First-principles data

| formula | space group | system | method | remark | result |
|---|---|---|---|---|---|
| BN | #216 | Zr(B) | r2SCAN with HSE06 band edges | not converged with the cell's size; such peaks were too low in GaN; this method missed its lab check on levels | emission peak energy for radiative hole capture in charge state 0 4.32 eV |
| ordered Hf₀.₅Zr₀.₅O₂ | #2 | Na(Zr), ordered alloy | r2SCAN with HSE06 band edges + a polaron self-interaction correction | an unsure finite-size correction; a charge may not be stable; such peaks were too low in GaN | PL band maximum ħω_max for radiative capture of a CBM electron in charge state -2 2.46 eV |